Within r2SCAN+rVV10 with HSE06 band edges, I-42d CdSnP2(100) on F-43m InP(100), fit 2 (remark: not checked against measurements) is found to have a valence offset (film less substrate) of 0.06 eV and a conduction offset (film less substrate) of -0.12 eV.

GeO₂(100) [P4₂/mnm] covered by CaMg₂N₂(101̄1) [P3̄m1] was studied in r2SCAN+rVV10 with HSE06 band edges, where its valence offset (film less substrate) equals 3.49 eV and its conduction offset (film less substrate) equals 3.04 eV.

TbPO₄(110) [I4₁/amd] covered by MgMoN₂(0001) [P6₃/mmc] was studied in r2SCAN+rVV10 with HSE06 band edges (remark: 4f levels left out), where its valence offset (film less substrate) equals 6.79 eV and its conduction offset (film less substrate) equals 0.16 eV.

Within HSE, AlAs(110) [F4̄3m] covered by AgAlSe₂(110) [I4̄2d] (remark: this method missed its lab check) is found to have a valence offset (film less substrate) of -0.52 eV and a conduction offset (film less substrate) of -0.19 eV.

Within r2SCAN+rVV10 with HSE06 band edges, I-42d MgGeAs2(110) on P-4m2 AlGaAs2(100) [zincblende (110)] (remark: not checked against measurements) is found to have a valence offset (film less substrate) of -0.05 eV and a conduction offset (film less substrate) of -0.29 eV.

AgAlS₂(110) [I4̄2d] covered by MgSiAs₂(110) [I4̄2d] was studied in r2SCAN+rVV10 with dielectric-dependent hybrid r2SCAN band edges (remark: not checked against measurements), where its valence offset (film less substrate) equals 1.45 eV and its conduction offset (film less substrate) equals -0.38 eV.

Within r2SCAN+rVV10 with HSE06 band edges, SrMg₂As₂(101̄1) [P3̄m1] covered by RuAl₂(001) [Fddd] is found to have a valence offset (film less substrate) of 1.78 eV and a conduction offset (film less substrate) of 0.51 eV.

Within r2SCAN+rVV10 with HSE06 band edges, V₂O₅(001) [P2₁/m] covered by Y₂GeO₅(101̄) [C2/c] is found to have a valence offset (film less substrate) of 1.56 eV and a conduction offset (film less substrate) of 4.59 eV.